Computed values

According to PW91, a (001) thin film of lanthanum monoselenide (LaSe) (approximately 9 Å thick) has a density of states within about 0.2 eV of the Fermi level of 0.501 states/eV per atom.
At the AM05 level, Co2Al5 [C2/m] shows a density of states within about 0.2 eV of the Fermi level of 0.410 states/eV per atom.
At the DFT (r2SCAN) level, YInN2 [P4/mmm] (remark: doubtful) shows a density of states within about 0.2 eV of the Fermi level of 0.009 states/eV per atom.
At the DFT-PBE level, a (111) thin film of niobium-tin (Nb3Sn) (roughly 7 Å in thickness, outermost Sn sites occupied by Zn) shows a density of states within about 0.2 eV of the Fermi level of 1.410 states/eV per atom.
According to WC, a free-standing 2D crystal of PdZrWS6 [Cm] (thickness of 2 layers) has a density of states within about 0.2 eV of the Fermi level of 0.191 states/eV per atom.
At the DFT (r2SCAN) level, SrCu2Sb2 [P4/nmm] shows a density of states within about 0.2 eV of the Fermi level of 0.308 states/eV per atom.
According to DFT (LDA), a B20 nickel monosilicide(001) slab [P213] (6.7 Å thin film) has a density of states within about 0.2 eV of the Fermi level of 0.369 states/eV per atom.
At the rev-vdW-DF2 level, a free-standing 2D crystal of HfTaTe4 [P2/m] (number of layers: 1) shows a density of states within about 0.2 eV of the Fermi level of 0.551 states/eV per atom.
At the optB88-vdW level, a D011 nickel trialuminide(010) slab (11.0 Å thin film) shows a density of states within about 0.2 eV of the Fermi level of 0.342 states/eV per atom.
At the DFT-PBEsol level, a (001) thin film of Ta2NbSi6 (thickness ≈ 13 Å, indexed as {0001} in the underlying hexagonal cell, Hf substituted for the outermost Ta) shows a density of states within about 0.2 eV of the Fermi level of 0.580 states/eV per atom.
According to DFT (LDA), a B1 hafnium carbide(001) slab (11.6 Å thin film) has a density of states within about 0.2 eV of the Fermi level of 0.154 states/eV per atom.
According to DFT-PBE, a sheet of TaWSe4 [C2/m] (2 layers) has a density of states within about 0.2 eV of the Fermi level of 0.545 states/eV per atom.
According to DFT-PBEsol, hcp palladium [P63/mmc] has a density of states within about 0.2 eV of the Fermi level of 2.361 states/eV per atom.
According to BLYP, a Ni2AgSn(110) slab [Fm-3m] (4.3 Å thin film) has a density of states within about 0.2 eV of the Fermi level of 0.529 states/eV per atom.
According to DFT-PBE, a TaMoCo2(110) slab [Pmmm] (4.3 Å thin film) has a density of states within about 0.2 eV of the Fermi level of 1.349 states/eV per atom.
At the DFT (LDA) level, the (11-20) surface of PdCoOSe [R3m] (6.3 Å film) shows a density of states within about 0.2 eV of the Fermi level of 0.656 states/eV per atom.
According to DFT-PBEsol, a NaMoO2(11-20) slab [R-3m] (7.1 Å thin film) has a density of states within about 0.2 eV of the Fermi level of 0.248 states/eV per atom.
At the DFT (r2SCAN) level, δ-AuSn [P63/mmc] shows a density of states within about 0.2 eV of the Fermi level of 0.307 states/eV per atom and a mean Fermi velocity of 11.86 10⁵ m/s.
According to DFT-PBEsol, a CoCuSi2(010) slab [Pmc21] (16.9 Å thin film) has a density of states within about 0.2 eV of the Fermi level of 0.408 states/eV per atom.
According to DFT (r2SCAN), the (10-10) surface of delta′-NbN [P63/mmc] (7.7 Å film) has a density of states within about 0.2 eV of the Fermi level of 0.427 states/eV per atom.
At the DFT-PBEsol level, a (001) thin film of Co2Ni2Cu (around 12 Å in thickness, indices relative to the ordered structure's axes) shows a density of states within about 0.2 eV of the Fermi level of 1.125 states/eV per atom, a spin polarisation near the Fermi level of -72.40 % and a largest spin moment on one atom of 1.860 μB.
At the DFT (r2SCAN) level, a SrPtGe3(100) slab [I4mm] (4.5 Å thin film) shows a density of states within about 0.2 eV of the Fermi level of 0.603 states/eV per atom.
At the DFT-PBEsol level, a LaNi2P2(100) slab [I4/mmm] (8.0 Å thin film) shows a density of states within about 0.2 eV of the Fermi level of 0.736 states/eV per atom.
According to DFT-PBEsol, the (001) surface of lautite (CuAsS) [Pnma] (5.4 Å film) has a density of states within about 0.2 eV of the Fermi level of 0.300 states/eV per atom.